- AcRaS2 (I41/amd), (105) slab: r²SCAN surface energy 0.66 J/m^2
- MgAl2GeP4 (Pmn21), (230) surface: r²SCAN surface energy 0.85 J/m^2